coherently strained Al₀.₂₅Ga₀.₇₅N on GaN(0001), interface (2): Al₀.₂₅Ga₀.₇₅N/GaN, GaN surface orientation (0001̄), N-face / HSE06 (remark: the alloy is an ordered stand-in; not checked against measurements) / conduction band offset (CBM of Al0.25Ga0.75N less that of GaN): 0.29 eV
monolayer MoS2 on a polar monolayer of CuGaP2Se6, 2×2 on 1×1 cells, the polar layer strained to fit, the polar layer's dipole away from MoS2, which lies on its side without the Cu / optB86b-vdW (remark: not checked against measurements) / conduction band offset (MoS2's edge minus the polar layer's): 0.609 eV / conduction band edge of MoS2 relative to the vacuum below the polar layer: -3.951 eV
a stack of pseudomorphic Ge on Si(001), interface 1 / HSE06 (remark: not checked against measurements) / conduction band offset (CBM of Si less that of Ge): -0.28 eV
coherently strained Al₀.₅Ga₀.₅N on GaN(0001), interface (2): Al₀.₅Ga₀.₅N/GaN, GaN surface orientation (0001̄), N-face / HSE06 (remark: the alloy is an ordered stand-in; not checked against measurements) / conduction band offset (CBM of Al0.5Ga0.5N less that of GaN): 0.59 eV
coherently strained Al₀.₂₅Ga₀.₇₅As on GaAs(001), heterointerface 2 / r²SCAN (remark: the alloy is an ordered stand-in; not checked against measurements) / conduction band offset (CBM of Al0.25Ga0.75As less that of GaAs): 0.21 eV